Simulation summary

At the r2SCAN+U level, K₄Ni₃FeO₈ (potassium nickel iron oxide) (#3) shows a volume of 14.4 Å³/atom.
According to PBE, CrVO₄ (chromium vanadium oxide) (#9) has a density of 4.58 g/cm³, an energy above competing phases of 50 meV/atom and a cohesive energy of 5.82 eV/atom.
According to r2SCAN, RbKTe (rubidium potassium telluride) (#194) has a formation energy of -1.21 eV/atom.
According to r2SCAN, ZnYCsTe₂S (#63) has a calculated least direct gap of 1.67 eV.
At the PBE level, GdCuZn (Imm2) shows a magnetic moment of 0.01 μB/atom.
At the r2SCAN+U level, Cs₇Cr₂F₁₁ (cesium chromium fluoride) (#139) shows a volume of 22.1 Å³/atom.
According to r2SCAN, GdCoIn₅ intermetallic (#123) has a calculated band gap of 0.00 eV.
At the r2SCAN level, Li3MgCuSn2 (R3m) shows a volume of 18.2 Å³/atom.
At the HSE06 level, KLuMo₂O₈ (potassium lutetium molybdenum oxide) (#164) shows a calculated band gap of 5.56 eV.
According to r2SCAN, HfCoH₆ (hafnium cobalt hydride) (#12) has a calculated least direct gap of 0.23 eV.
At the r2SCAN+rVV10 level, CdRuBr₆ (cadmium ruthenium bromide) (#149) shows a calculated least direct gap of 0.24 eV.
In experiments on In2ZnS4 (Fd-3m), the band gap is 2.4 eV (spinel, 80 K, photoluminescence and resonant Raman). At the HSE06 level, cubic In₂ZnS₄ (#227) shows a calculated band gap of 2.37 eV.
At the PBE level, CaBrCl (#10) shows a volume of 35.2 Å³/atom.
According to r2SCAN, LiNiF₃ (lithium nickel fluoride) (#62) has a magnetic moment of 0.00 μB/atom.
At the r2SCAN level, TiCoH₅ (titanium cobalt hydride) (#44) shows a density of 3.74 g/cm³, an energy above competing phases of 142 meV/atom and a cohesive energy of 3.10 eV/atom.
According to r2SCAN+U, BaV(BO3)2 (R-3) has a calculated band gap of 1.07 eV.